DFT results

crystal, system, functional, mean Bader charge of Gd [e], mean Bader charge of Hf [e], mean Bader charge of O [e]
"antipolar orthorhombic (Pbca) HfO2 doped with 12.5 cat.% Gd, charge-compensated by oxygen vacancies on 3.12% of the O sites", "epitaxial constraint: polar phase (111), biaxial strain 0%, orientation of lowest energy for this phase, 1 SQS, Hf28Gd4O62", r2SCAN+rVV10, 2.21, 2.72, -1.37